With PET-OMat-S (machine-learned potential), we obtain for Cd5S4Se (I4/m) a bulk modulus of 70 GPa.
Calculations on Ni₂AuCuSn₄ (P-3m1, #164) with r2SCAN+rVV10 yield a volume of 18.4 Å³/atom.
Calculations on MoCr₄Mg (F-43m, #216) with DFT (PBEsol) yield a volume of 12.9 Å³/atom.
Calculations on C₄H₈N₂O₂Se (P-1, #2) with HSE06+D3 (remark: doubtful: the cell may not be fully relaxed) yield an electron effective mass of 3.09 m_e.
With r2SCAN+D3(BJ), we obtain for SnSTe (P3m1) a density of 5.600 g/cm³, a mean distance to the nearest neighbour of 2.729 Å, a lattice constant a of 3.881 Å and a mean distance from the Sn site to its 3 nearest neighbours of 2.646 Å.
Calculations on W₂TiTe₆ (P-6m2, #187) with rVV10 yield a formation energy of -0.14 eV/atom.
With hybrid DFT (HSE06), we obtain for Sc₂ZrIn (P4/mmm, #123) a bulk modulus of 76 GPa.
With rev-vdW-DF2, we obtain for HfZrSe2Te2 (P-3m1) (on the lattice of HfTiSe2Te2) (remark: doubtful) a density of states within about 0.2 eV of the Fermi level of 0.296 states/eV per atom.